Calculated properties

When the magnesium cadmium sulfide Mg2Cd3S5 (R3m, No. 160) is calculated with r2SCAN, the a is 4.095 Å and the c is 50.13 Å.
When the point defect Zn_Ge (site 1 of 2) in hafnium cobalt germanide HfCo4Ge6 (I-42m, No. 121) (1 in 18) is calculated with r2SCAN, the a is 6.146 Å, the c is 8.475 Å, the avg. dopant–NN distance (4 neighbors) is 2.420 Å and the change in average atomic volume is -0.520 %.